Computed values

wurtzite-structure ZnO with 41.7% of its cation sites occupied by Cd, fully relaxed, single Zn28Cd20O48 SQS
functional: HSE06
remark: not checked against measurements
longitudinal sound speed along c at open circuit: 5.52 km/s

w-Zn0.67Mg0.33O with 8.33% In and 4.17% compensating vacancies on the cation sublattice, fully relaxed, single Zn26Mg16In4O48 SQS
functional: r²SCAN+rVV10
remark: not checked against measurements
longitudinal sound speed along c at open circuit: 5.75 km/s

wurtzite-structure Al0.83Sc0.17N with 12.5% of its cation sites occupied by Y, fully relaxed, single Al34Sc8Y6N48 SQS
functional: PBEsol
longitudinal sound speed along c at open circuit: 8.36 km/s

wurtzite GaN alloyed with Li and Zr at 2.08% and 4.17% of the cation sites, respectively, fully relaxed, single Ga45Zr2LiN48 SQS
functional: PBEsol
remark: not checked against measurements
longitudinal sound speed along c at open circuit: 7.63 km/s

wurtzite AlN with Mg on 16.7% of the cation sites and Ta on 8.33% of the cation sites, (0001) film at 0% biaxial strain, one quasi-random Al36Mg8Ta4N48 cell
functional: r²SCAN+rVV10
remark: not checked against measurements
longitudinal sound speed along c at open circuit: 8.92 km/s

wurtzite Al0.75Sc0.25N with B on 2.08% of the cation sites, stress-free, one quasi-random Al35Sc12BN48 cell
functional: LDA
longitudinal sound speed along c at open circuit: 9.11 km/s

wurtzite AlN, (0001) film at -3% biaxial strain
functional: PBEsol
remark: not checked against measurements
longitudinal sound speed along c at open circuit: 11.57 km/s

w-GaN with 18.8% Ti and 6.25% compensating vacancies on the cation sublattice, fully relaxed, single Ga36Ti9N48 SQS
functional: r²SCAN+rVV10
remark: not checked against measurements
longitudinal sound speed along c at open circuit: 7.51 km/s

w-Al0.75Sc0.25N with 6.25% Hf and 2.08% compensating vacancies on the cation sublattice, (0001) layer biaxially strained by -1%, one Al32Sc12Hf3N48 quasirandom cell, no configurational averaging
functional: r2SCAN
remark: not checked against measurements
longitudinal sound speed along c at open circuit: 8.39 km/s

wurtzite Al0.75Sc0.25N with Ga on 16.7% of the cation sites, stress-free, one quasi-random Al28Sc12Ga8N48 cell
functional: HSE06
longitudinal sound speed along c at open circuit: 8.83 km/s

wurtzite GaN alloyed with Ca and Hf at 16.7% and 16.7% of the cation sites, respectively, (0001) layer biaxially strained by +2%, one Ga32Ca8Hf8N48 quasirandom cell, no configurational averaging
functional: r²SCAN+rVV10
remark: not checked against measurements
longitudinal sound speed along c at open circuit: 5.96 km/s

wurtzite-structure AlN with 16.7% of its cation sites occupied by In, (0001) layer biaxially strained by +2%, one Al40In8N48 quasirandom cell, no configurational averaging
functional: PBEsol
remark: not checked against measurements
longitudinal sound speed along c at open circuit: 8.93 km/s